Calculated properties

Compound, Case, Theory, Remark, Result
SiH/W(110), A = 1.14 nm², optB88-vdW//rev-vdW-DF2, -, mean energy of formation per adsorbate from SiH4(g) and H2(g) at 0.9 per nm² -1.54 eV; mean energy of formation per adsorbate from SiH4(g) and H2(g) at 2.6 per nm² -1.57 eV; mean energy of formation per adsorbate from SiH4(g) and H2(g) at 5.3 per nm² -1.60 eV; mean energy of formation per adsorbate from SiH4(g) and H2(g) at 7.9 per nm² -1.54 eV; mean energy of formation per adsorbate from SiH4(g) and H2(g) at 10.5 per nm² -1.35 eV; mean energy of formation per adsorbate from SiH4(g) and H2(g) at 12.3 per nm² -1.11 eV
"Cl-adatom-covered C49-TiSi2(021) (Si-terminated, axes a < c < b)", A = 1.36 nm², optB88-vdW//rev-vdW-DF2, not checked against measurements; the surface itself rearranges, "mean formation energy per adsorbate at 8.8 per nm², against Cl2(g) -2.07 eV"
I adlayer on the Al-terminated NiAl(100) surface, A = 1.0 nm², RPBE//rev-vdW-DF2, not checked against measurements, "mean formation energy per adsorbate at 1.0 per nm², against I2(g) -1.86 eV; mean formation energy per adsorbate at 2.0 per nm², against I2(g) -1.86 eV; mean formation energy per adsorbate at 3.0 per nm², against I2(g) -1.85 eV; mean formation energy per adsorbate at 4.0 per nm², against I2(g) -1.83 eV; mean formation energy per adsorbate at 5.0 per nm², against I2(g) -1.72 eV; mean formation energy per adsorbate at 6.0 per nm², against I2(g) -1.62 eV"
an adlayer of atomic B on Ni(111), 0.85 nm² cell, r²SCAN+rVV10//rev-vdW-DF2, "not checked against measurements; the surface itself rearranges; lies above a mixture of thinner and denser layers in rev-vdW-DF2; may be far too high, as forms that rebuild the surface were set aside", mean energy of formation per adsorbate from BH3(g) and H2(g) at 9.4 per nm² -1.19 eV